Computed values

Within r2SCAN meta-GGA, SnO2 (P42/mnm) with Zr on 2.08% of the Sn sites (5.7×10²⁰ cm⁻³) (periodic array of neutral dopants, at the undoped r2SCAN lattice, site symmetry mmm) (remark: not checked against measurements) is found to have an average distance from Zr to its nearest neighbors of 2.092 Å, a length of the shortest bond to zirconium of 2.087 Å, a largest first-shell Zr–neighbor separation of 2.095 Å, a displacement Δr of Zr relative to the host lattice site of 0.00 Å and an average nearest-neighbor distance of the replaced atom in the undoped crystal of 2.064 Å. Within r2SCAN meta-GGA, Zr-doped InGaZnO4 (R3m, 6.25% of In sites, 7.7×10²⁰ cm⁻³) (crystal with Ga and Zn in separate layers, periodic array of neutral dopants, at the undoped r2SCAN lattice, site symmetry 3m) (remark: not checked against measurements) is found to have an average distance from Zr to its nearest neighbors of 2.143 Å, a length of the shortest bond to zirconium of 2.109 Å, a largest first-shell Zr–neighbor separation of 2.176 Å, a displacement Δr of Zr relative to the host lattice site of 0.24 Å and an average nearest-neighbor distance of the replaced atom in the undoped crystal of 2.188 Å.